Within HSE, HfZrTiPd4P4 in Pm is found to have a calculated electronic band gap of 0.00 eV.